Computed values

AlIn2GaO6 [R3] was studied in MACE-MPA-0 (machine-learned potential), where its lowest optical phonon at the zone centre (negative if imaginary) equals 134.5 cm⁻¹.
Within MACE-MPA-0 (machine-learned potential), ordered In0.5Ga0.5As0.5Sb0.5 [#160] is found to have a lowest optical phonon at the zone centre (negative if imaginary) of 43.85 cm⁻¹.
TiHfMgBaO6 [#216] was studied in GGA-PBEsol, where its lowest optical phonon at the zone centre (negative if imaginary) equals -244.9 cm⁻¹.
Within GGA-PBEsol, ordered Sc0.5Ga0.5N [#166] (-1% biaxial strain in the (0001) plane) is found to have a lowest optical phonon at the zone centre (negative if imaginary) of 140.9 cm⁻¹ and a mean electronic relative permittivity of 8.904.
Ga3PAsSb [P3m1] was studied in PET-MAD-S 1.6 (machine-learned potential), where its lowest optical phonon at the zone centre (negative if imaginary) equals 53.23 cm⁻¹.
Sn3SSe2 [#164] (on the lattice of Pb3SSe2) was studied in DFT-LDA, where its lowest optical phonon at the zone centre (negative if imaginary) equals -63.61 cm⁻¹.
HgSnSiO [R3m] was studied in SevenNet-l3i5 (machine-learned potential), where its lowest optical phonon at the zone centre (negative if imaginary) equals 30.18 cm⁻¹.
K3Cl2Br [#164] (-2% biaxial strain in the (0001) plane) was studied in CHGNet 0.3.0 (machine-learned potential), where its lowest optical phonon at the zone centre (negative if imaginary) equals 54.24 cm⁻¹.
MoSSe [#187] (-2.4% biaxial strain in the (0001) plane) was studied in PBE+D3(BJ), where its lowest optical phonon at the zone centre (negative if imaginary) equals 36.61 cm⁻¹.
Within GGA-PBEsol, ordered Sn0.5Ge0.5Se [#166] (+2.4% uniaxial strain along [11-20]) is found to have a lowest optical phonon at the zone centre (negative if imaginary) of -66.59 cm⁻¹.
CoLiF4 [#141] was studied in MACE-MPA-0 (machine-learned potential), where its lowest optical phonon at the zone centre (negative if imaginary) equals -139.5 cm⁻¹.
Within GGA-PBE, AlMoTi2 [#225] is found to have a lowest optical phonon at the zone centre (negative if imaginary) of 162.8 cm⁻¹.